Calculated properties

low-density a-InGaZnO4 (ρ = 4.75 g/cm³), O vacancy (charge +1; the missing O was bonded to 1 In and 3 Zn; nearest metals In at 2.1 Å, Zn at 2.1 Å, Zn at 2.4 Å, Zn at 3.0 Å and Zn at 3.1 Å) | HSE06 on r2SCAN geometries (remark: not checked against measurements; a learned potential made the glass; it may ionize in a larger cell; this form is never the stable one in HSE06) | root-mean-square width of the entire electron spin resonance spectrum arising from indium, gallium and hydrogen hyperfine interactions 567.7 mT | rms EPR linewidth ΔB_rms (whole pattern, In, Ga and H hyperfine structure, top-contributing nucleus left out) 34.1 mT | spin-density participation ratio normalised to a cell of about 170 atoms 0.034
a-In-Zn-O (cation ratio In:Zn = 2:1), O vacancy holding one H (charge 0; as H on metal; the missing O was bonded to 3 In; nearest metals In at 2.0 Å, In at 2.0 Å, In at 2.7 Å, In at 3.4 Å and In at 3.5 Å) | r²SCAN (remark: not checked against measurements; a learned potential made the glass; it may ionize in a larger cell; this form is never the stable one in HSE06) | root-mean-square width of the entire electron spin resonance spectrum arising from indium, gallium and hydrogen hyperfine interactions 260.8 mT | rms EPR linewidth ΔB_rms (whole pattern, In, Ga and H hyperfine structure, top-contributing nucleus left out) 73.7 mT | spin-density participation ratio normalised to a cell of about 170 atoms 0.055
amorphous indium gallium zinc oxide with an atomic ratio of In:Ga:Zn = 4:2:3, O vacancy (charge +1; the missing O was bonded to 3 In; nearest metals In at 1.9 Å, In at 2.2 Å, In at 2.3 Å, Ga at 3.0 Å and Zn at 3.1 Å) | r²SCAN (remark: not checked against measurements; a learned potential made the glass; it may ionize in a larger cell; this form is never the stable one in HSE06) | root-mean-square width of the entire electron spin resonance spectrum arising from indium, gallium and hydrogen hyperfine interactions 232.5 mT | rms EPR linewidth ΔB_rms (whole pattern, In, Ga and H hyperfine structure, top-contributing nucleus left out) 78.4 mT | spin-density participation ratio normalised to a cell of about 170 atoms 0.076
a-In-Zn-O (cation ratio In:Zn = 1:2), O vacancy (charge +1; the missing O was bonded to 3 In and 2 Zn; nearest metals Zn at 1.8 Å, In at 2.2 Å, In at 2.4 Å, Zn at 2.5 Å and In at 2.7 Å) | r²SCAN (remark: not checked against measurements; a learned potential made the glass; it may ionize in a larger cell; this form is never the stable one in HSE06) | root-mean-square width of the entire electron spin resonance spectrum arising from indium, gallium and hydrogen hyperfine interactions 105.2 mT | rms EPR linewidth ΔB_rms (whole pattern, In, Ga and H hyperfine structure, top-contributing nucleus left out) 14.2 mT | spin-density participation ratio normalised to a cell of about 160 atoms 0.099
a-In-Ga-O (cation ratio In:Ga = 1:1), O vacancy (charge +1; the missing O was bonded to 3 Ga; nearest metals Ga at 1.9 Å, Ga at 2.1 Å, Ga at 2.3 Å, Ga at 3.3 Å and In at 3.4 Å) | LAK on r2SCAN geometries (remark: not checked against measurements; a learned potential made the glass; the structure isn't a minimum in HSE06; it may ionize in a larger cell; this form is never the stable one in HSE06) | root-mean-square width of the entire electron spin resonance spectrum arising from indium, gallium and hydrogen hyperfine interactions 71.2 mT | rms EPR linewidth ΔB_rms (whole pattern, In, Ga and H hyperfine structure, top-contributing nucleus left out) 21.5 mT | spin-density participation ratio normalised to a cell of about 180 atoms 0.045
amorphous indium gallium zinc oxide with an atomic ratio of In:Ga:Zn = 3:1:1, O vacancy (charge +1; the missing O was bonded to 2 In and 1 Ga; nearest metals Ga at 1.8 Å, In at 2.0 Å, In at 2.9 Å, In at 3.3 Å and Zn at 3.3 Å) | HSE06 on r2SCAN geometries (remark: not checked against measurements; a learned potential made the glass; this form is never the stable one in HSE06) | root-mean-square width of the entire electron spin resonance spectrum arising from indium, gallium and hydrogen hyperfine interactions 229.6 mT | rms EPR linewidth ΔB_rms (whole pattern, In, Ga and H hyperfine structure, top-contributing nucleus left out) 45.8 mT | spin-density participation ratio normalised to a cell of about 170 atoms 0.048
amorphous Ga2O3, O vacancy (charge +1; the missing O was bonded to 3 Ga; nearest metals Ga at 1.7 Å, Ga at 1.9 Å, Ga at 2.1 Å, Ga at 3.0 Å and Ga at 3.5 Å) | r²SCAN (remark: not checked against measurements; a learned potential made the glass; this form is never the stable one in HSE06) | root-mean-square width of the entire electron spin resonance spectrum arising from indium, gallium and hydrogen hyperfine interactions 70.5 mT | rms EPR linewidth ΔB_rms (whole pattern, In, Ga and H hyperfine structure, top-contributing nucleus left out) 14.5 mT | spin-density participation ratio normalised to a cell of about 180 atoms 0.041
amorphous indium gallium zinc oxide with an atomic ratio of In:Ga:Zn = 1:4:1, interstitial H (charge 0; as H on metal; nearest metals Zn at 1.7 Å, Ga at 2.1 Å, Ga at 2.6 Å, Ga at 2.7 Å and Ga at 3.1 Å) | LAK on r2SCAN geometries (remark: not checked against measurements; a learned potential made the glass; this form is never the stable one in HSE06) | root-mean-square width of the entire electron spin resonance spectrum arising from indium, gallium and hydrogen hyperfine interactions 18.4 mT | rms EPR linewidth ΔB_rms (whole pattern, In, Ga and H hyperfine structure, top-contributing nucleus left out) 4.3 mT | spin-density participation ratio normalised to a cell of about 170 atoms 0.034
a-In-Ga-O (cation ratio In:Ga = 3:1), O vacancy (charge +1; the missing O was bonded to 3 In and 1 Ga; nearest metals In at 2.1 Å, In at 2.1 Å, Ga at 2.4 Å, In at 2.6 Å and In at 3.6 Å) | r²SCAN (remark: not checked against measurements; a learned potential made the glass; it may ionize in a larger cell; this form is never the stable one in HSE06) | root-mean-square width of the entire electron spin resonance spectrum arising from indium, gallium and hydrogen hyperfine interactions 248.8 mT | rms EPR linewidth ΔB_rms (whole pattern, In, Ga and H hyperfine structure, top-contributing nucleus left out) 86.3 mT | spin-density participation ratio normalised to a cell of about 180 atoms 0.069
amorphous In-Ga-Zn oxide (In:Ga:Zn = 1:1:4), O vacancy (charge +1; the missing O was bonded to 1 In, 1 Ga and 2 Zn; nearest metals Ga at 1.8 Å, Zn at 2.2 Å, In at 2.5 Å, Zn at 2.6 Å and Zn at 3.2 Å) | LAK on r2SCAN geometries (remark: not checked against measurements; a learned potential made the glass; this form is never the stable one in HSE06) | root-mean-square width of the entire electron spin resonance spectrum arising from indium, gallium and hydrogen hyperfine interactions 68.5 mT | rms EPR linewidth ΔB_rms (whole pattern, In, Ga and H hyperfine structure, top-contributing nucleus left out) 5.7 mT | spin-density participation ratio normalised to a cell of about 160 atoms 0.052
amorphous In-Ga-Zn oxide (In:Ga:Zn = 1:3:2), O vacancy holding two H (charge +1; as one H on metal and a hydroxyl; the missing O was bonded to 2 Ga and 2 Zn; nearest metals Zn at 1.7 Å, Ga at 1.9 Å, Ga at 2.3 Å, Zn at 2.5 Å and Ga at 3.4 Å) | LAK on r2SCAN geometries (remark: not checked against measurements; a learned potential made the glass; it may ionize in a larger cell; this form is never the stable one in HSE06) | root-mean-square width of the entire electron spin resonance spectrum arising from indium, gallium and hydrogen hyperfine interactions 60.6 mT | rms EPR linewidth ΔB_rms (whole pattern, In, Ga and H hyperfine structure, top-contributing nucleus left out) 32.5 mT | spin-density participation ratio normalised to a cell of about 170 atoms 0.055
a-Ga-Zn-O (cation ratio Ga:Zn = 1:2), interstitial H (charge 0; as H on metal; nearest metals Zn at 1.8 Å, Zn at 2.3 Å, Zn at 2.4 Å, Ga at 2.7 Å and Ga at 2.8 Å) | LAK on r2SCAN geometries (remark: not checked against measurements; a learned potential made the glass; the structure isn't a minimum in HSE06; this form is never the stable one in HSE06) | root-mean-square width of the entire electron spin resonance spectrum arising from indium, gallium and hydrogen hyperfine interactions 18.1 mT | rms EPR linewidth ΔB_rms (whole pattern, In, Ga and H hyperfine structure, top-contributing nucleus left out) 2.1 mT | spin-density participation ratio normalised to a cell of about 160 atoms 0.030